First-principles data

At the r2SCAN meta-GGA level, Ru in place of Si at the WSi<sub>2</sub>(110) (tetragonal) / TiN(111) (Ti-terminated) coincidence interface (solute on the most compressed Si site, one per 0.71 nm², 4:9 cell match, 0.2° rotation, TiN strain 1.2% and 0.4%) (remark: not checked against measurements; an idealized interface, with no sites tried inside the TiN) shows a segregation energy from substitutional solution in the WSi<sub>2</sub> bulk (negative when the solute is bound) of -1.34 eV.
According to r2SCAN meta-GGA, P on Si sites at the (211) twin boundary in C11b WSi<sub>2</sub> (Si substitutional site, 2.0 Å off the boundary plane, 1 solute/0.85 nm²) (remark: not checked against measurements) has a segregation energy from substitutional solution in the WSi<sub>2</sub> bulk (negative when the solute is bound) of -0.04 eV.